Simulation summary

Calculations on Y on Al's site near the interface of amorphous Al2O3 on amorphous InGa3Zn2O8 (0.2 Å into the amorphous InGa3Zn2O8 from interface 1, at a site bonded to 5 O) with HSE (remark: one site in one model; shallow levels aren't counted) yield a Fermi-level-independent charge state in the band gap of amorphous InGa3Zn2O8 of 0.00 e.
Calculations on Hf on Ga's site near the interface of amorphous HfO2 on amorphous InGa3Zn2O8 (6.2 Å into the amorphous InGa3Zn2O8 from interface 1, at a site bonded to 5 O) with HISS (remark: one site in one model; shallow levels aren't counted) yield a Fermi-level-independent charge state in the band gap of amorphous InGa3Zn2O8 of 1 e.